Simulation summary

crystal	space group	case	method	remark	result
PtFe	R-3m	(10-10) surface, 4.7 Å film	DFT (PBE)	-	mean NN distance 2.519 angstrom; slab thickness d between the centres of the outermost atoms 3.571 angstrom; min. internuclear distance 2.433 angstrom
MoNbS4	Pmma, No. 51	2D sheet, layer count 1	PBE+D3(BJ)	-	DOS within ~0.2 eV of EF 0.489 states/eV per atom
SiSn	R-3m	Ga substituting for Si, 1 in 14	DFT (PBEsol)	-	substitution energy E_sub 0.1 eV
ReMo2TiS8	Pmm2, No. 25	neutral Ti antisite on the Mo site (site 1 of 2), supercell size: 24 atoms	DFT (r2SCAN)	-	DOS within ~0.4 eV of EF 0.271 states/eV per atom
TaMgN2(110) slab	P4/mmm, No. 123	4.4 Å slab	DFT (r2SCAN)	-	mean NN distance 2.098 angstrom; slab thickness d between the centres of the outermost atoms 2.334 angstrom; min. internuclear distance 2.062 angstrom
InGaPAs	Cm	neutral P interstitial, 36-atom cell	DFT (r2SCAN)	-	M_tot per cell 1 μB; largest atomic spin magnetic moment 0.171 μB
AgPS3(010) slab	C2/m, No. 12	6.7 Å slab	DFT (PBEsol)	-	valence band maximum below the vacuum level 5.7 eV
tungsten monophosphide(11-20) slab	P-6m2, No. 187	9.6 Å slab	DFT (PBEsol)	-	surface energy σ 2.6 J/m2
Bi4Sb2Se9	-	sheet	hybrid DFT (HSE06)	-	valence band maximum below the vacuum level 6.0 eV
AlCuAsI	R3m, No. 160	2D sheet, 4-layer	PBE+D3(BJ)	-	mean NN distance 2.499 angstrom; thickness excluding van der Waals radii 25.16 angstrom; average layer spacing d_avg 6.999 angstrom
Ga4Al3As7	R3m	Si substituting for Al (site 2 of 3), 1 in 9	r²SCAN+rVV10	doubtful: it includes the strain energy of another functional's geometry	substitution energy E_sub 2.2 eV
Zn3Hg3Se3Te2S	P31m, No. 157	Al substitutional on Zn, 1 out of 9	PBE+D3(BJ)	doubtful: it includes the strain energy of another functional's geometry	substitution energy E_sub 0.4 eV
In3Ga3PAs5	P3m1	-	DFT (PBE)	-	enthalpy of formation -0.3 eV atom⁻¹
nitrate of potash-IV(010) slab	-	7.9 Å slab	DFT (LDA)	-	CBM depth below vacuum 4.0 eV
TaWMoP3	P3m1	As substituting for P (next to 3 Ta and 3 W), 1 in 12	r²SCAN+D3(BJ)+SOC	doubtful: it includes the strain energy of another functional's geometry	substitution energy E_sub 1.0 eV
rock-salt BaSe	Fm-3m	(110) surface, 9.3 Å film	MACE-MPA-0 (machine-learned potential)	-	surface energy σ 0.6 J/m2
W3NbSe3S5	Pm, No. 6	-	rev-vdW-DF2	-	mean atomic volume 19 Å³ per atom
TiHfSi2	Pmc21, No. 26	-	DFT (PBE)	-	DOS within ~0.2 eV of EF 0.284 states/eV per atom
Al2CuNi	P4/mmm, No. 123	neutral Cu antisite on the Ni site, vs. pure elements, 32 atoms/cell	DFT (PBE)	-	ΔEf 1.1 eV
Pt2Mo(001) slab	Immm, No. 71	4.1 Å slab	PET-OMAD-S (machine-learned potential)	-	surface energy σ 2.6 J/m2
La4N2S3	Pnnm	(100) surface, 6.8 Å film	DFT (PBE)	-	mean NN distance 2.517 angstrom; slab thickness d between the centres of the outermost atoms 8.610 angstrom; min. internuclear distance 2.280 angstrom
In6Te3Se2S	Cm	sheet, 2 layers	DFT (LDA)	doubtful	CBM depth below vacuum 4.6 eV
InSc2Y2N5	R3m, No. 160	-	DFT (PBE)	-	cell parameter a 3.348 angstrom; c 40.47 angstrom
Sr2Cs5Sb3	I4/mmm, No. 139	-	DFT (PBEsol)	-	mean atomic volume 47 Å³ per atom